DFT results

1. the reaction CF3C(O)2CHC(O)CF2O* → CF2C(O)CHC(CF3)(O)O* + O* on Cu(111): RPBE//rev-vdW-DF2 (remark: not checked against measurements) ΔE of reaction with adsorbates at infinite separation 1.25 eV
2. OH-terminated amorphous Al₂O₃ (7.2 OH nm⁻²), reaction O-H* + Ru(tmm)(CO)3 → O-Ru(CO)3(tmm·H)* (Ru(tmm)(CO)3 = tricarbonyl(trimethylenemethane)ruthenium) at a full inhibitor layer of (dimethylamino)trimethylsilane (bound by SiMe3(NMe2) + H* → SiC3H9* + C2H7N; 2.7 per nm²), 1.11 nm² cell, gas at 10 Pa: transition-state theory on HSE06-D3(BJ)//r²SCAN+rVV10 (remark: not checked against measurements; one patch of a glass that a learned potential made; the product can fall back, so it assumes a further step that takes 1 s; the slab has a lower form; with estimated vibrations) common logarithm of the net per-site reaction rate in s⁻¹ at 150 °C, competition from other reactions ignored -31.1, common logarithm of the net per-site reaction rate in s⁻¹ at 250 °C, competition from other reactions ignored -27.8, common logarithm of the net per-site reaction rate in s⁻¹ at 350 °C, competition from other reactions ignored -25.6
3. reaction chain-C6* → CCCCC* + C* on Ni/Si-terminated NiSi(111), chain-C6: a chain of bare carbon atoms: rev-vdW-DF2 (remark: this method missed its lab check; the surface itself rearranges) energy barrier for the surface reaction from the adsorbed initial state 1.87 eV
4. interstitial O₂ molecule in amorphous In-Ga-Zn oxide (In:Ga:Zn = 2:1:1), Fermi level at the conduction band minimum, against O2 gas: HSE06 (relaxed in HSE06) (remark: a learned potential made the glass; not checked against measurements, and a related check on crystals missed; without dispersion) SD of E_f over sites next to voids (q = 0) 0.56 eV, SD of E_f over sites next to voids (q = -1) 0.31 eV, SD of E_f over sites next to voids (q = -2) 0.31 eV